Calculations on a surface Mo atom (bonded to 10 Mo, and to Si of the adsorbate; 0.1 Å above the adsorbate-free surface's top heavy atom; one of 3 alike) beside intact adsorbed SiH2 on bare Mo(110) (coverage 0.89 per nm²) with r2SCAN on r2SCAN+rVV10 geometries (remark: at best metastable, as a reacted form is lower) yield a Bader charge of Mo (ground state) of 0.09 e, a Bader charge of Mo (with the core hole, counting its charge) of -0.36 e and a range of the initial-state Mo 3d5/2 shifts over the like atoms (highest less lowest) of 0.20 eV.
With r2SCAN meta-GGA, we obtain for an extra Mo atom in hydrogenated amorphous silicon carbonitride (SiCN:H) with 21% H (charge +3, mean over cells' lowest sites) (remark: the glass is a bond-switching model; the guest binds to a flaw of the glass in some cells) a Bader charge of Mo of 1.51 e and a net spin moment of 2 μB.
With r2SCAN on r2SCAN+rVV10 geometries, we obtain for a Mo atom (in Cl3HMoO; bonded to O and 3 Cl, and to 2 O of the surface) of the adsorbed product of the step O-MoCl4* + H2O → O-MoCl3(OH)* + HCl (earlier: MoCl5 binds at O-H and loses Cl as HCl) on hydroxylated monoclinic HfO2(-111) surface (2.3 terminal OH/nm², 2.3 bridging OH/nm²) (adsorbed at an areal density of 0.76/nm²) (remark: the product may have lower forms) a Bader charge of Mo (ground state) of 2.31 e, a Bader charge of Mo (with the core hole, counting its charge) of 2.05 e, a local spin moment of Mo (ground state) of 0.85 μB, a local spin moment of Mo (with the core hole) of 0.72 μB and an adsorbate's gain of Bader electrons with the core hole (which overstates the charge transfer) of 0.63.
Calculations on the S vacancy next to a W atom occupying a Mo lattice site (V_S–W_Mo) in 2H-molybdenum disulfide (2H, expt. lattice, 0 charge state) with r2SCAN meta-GGA yield a Bader charge of Mo (mean over 2 atoms 4.1 Å from the defect's centre) of 1.23 e and a Bader charge of S (mean over 2 atoms 4.6 Å from the defect's centre) of -0.61 e.